Computed values

An O$_{\mathrm{N}}$ center (next to 3 Al and 1 In) in monoclinic Al$_{3}$GaIn$_{2}$N$_{6}$ (space group Cm) (1 out of 18) was studied in SevenNet-l3i5 (machine-learned potential), where its energy of substitution equals -2.07 eV.
Within PET-MAD-S 1.6 (machine-learned potential), the (001) face of orthorhombic VTa$_{2}$Si$_{6}$ (space group C222) (13.0 Å thick film) is found to have a surface formation energy of 2.37 J/m².
Within MACE-MPA-0 (machine-learned potential), a neutral Si$_{\mathrm{Ni}}$ center in hexagonal Ni$_{3}$W$_{2}$Si (space group P6$_{3}$/mmc) (36-atom simulation cell, with respect to the elemental phases) is found to have an energy of formation of -0.66 eV.
Within GGA-PBE, rhombohedral CdMgTe$_{2}$ (space group R3m) is found to have a heat of formation of -0.67 eV/atom.
Within PBEsol+D3(BJ), monoclinic Bi$_{3}$AsSb$_{4}$Se$_{6}$Te$_{6}$ (space group Pm) (remark: doubtful: it includes the strain energy of another functional's geometry) is found to have an enthalpy of mixing ΔH$_{mix}$ from the Cm end members Bi$_{2}$Sb$_{2}$Se$_{3}$Te$_{3}$ and As$_{2}$Sb$_{2}$Se$_{3}$Te$_{3}$ of 10.32 meV per atom.
A Ga$_{\mathrm{Si}}$ center (site 2 of 2) in monoclinic Ge$_{3}$Si$_{3}$N$_{8}$ (space group C2) (1 out of 6) was studied in MACE-MPA-0 (machine-learned potential), where its energy of substitution equals 2.10 eV.
tetragonal Cs$_{2}$BrCl (space group P4/mmm) was studied in revPBE, where its calculated band gap equals 5.19 eV.
The (11-20) surface of ScAlN2 (space group P3m1) (6.7 Å film) was studied in LDA (remark: doubtful: it includes the strain energy of another functional's geometry), where its surface formation energy equals 1.74 J/m².
Within GGA-PBE, monoclinic GeSi$_{2}$N$_{4}$ (space group Pm) is found to have a unit-cell parameter a of 7.790 angstrom, a unit cell dimension b of 2.987 angstrom, a c lattice constant of 7.819 angstrom and a ∠(a, c) of the conventional cell of 119.7 degrees.
A nanosheet of monoclinic ReWSe$_{4}$ (space group Cm) (layer count 2) was studied in optB88-vdW, where its electron work function equals 4.37 eV.
Within LDA, the (010) face of orthorhombic hafnium silicate (space group Cmmm) (9.8 Å thick film) (remark: doubtful: it includes the strain energy of another functional's geometry) is found to have a surface formation energy of 1.85 J/m².
The (110) face of zinc-blende gallium bismuthide (space group F$\bar{4}$3m) (13.4 Å thick film) was studied in GGA-PBEsol, where its electron work function equals 4.12 eV.
Within revPBE, a sheet of SnGe2S5Se (remark: doubtful) is found to have an ionization potential of 6.27 eV.
Within rev-vdW-DF2, a neutral v$_{\mathrm{O}}$ center (next to 2 Mg and 2 Sn) in orthorhombic Sn$_{3}$MgO$_{4}$ (space group Pmm2) (supercell of 32 atoms) is found to have a calculated largest eigenvalue gap in the neighborhood of the Fermi level of 0.402 eV and a calculated E$_{LUMO}$ − E$_{HOMO}$ of 0.055 eV.
A neutral v$_{\mathrm{N}}$ center (next to 3 Al and 1 Ga) in rhombohedral AlGaN$_{2}$ (space group R3m) (supercell of 28 atoms) was studied in r²SCAN, where its total magnetic moment per cell equals 1 μB and its largest local magnetic moment (spin contribution) equals 0.069 μB.
The (001) surface of Ru2Al3 (space group I4/mmm) (21.5 Å film) was studied in PET-MAD-S 1.6 (machine-learned potential), where its surface formation energy equals 1.46 J/m².